Simulation summary

| Crystal | Space group | Case | Theory | Difference between the highest and lowest site-resolved oxygen 1s binding energies in HSE06 [eV] |
|---|---|---|---|---|
| orthorhombic BiCu<sub>2</sub>O<sub>2</sub>(PO<sub>4</sub>) | Pnma | element: O | HSE06, with a core hole | 1.41 |
| CsTaW6SbO24(NO2) | R3 | element: O | HSE06, with a core hole | 8.07 |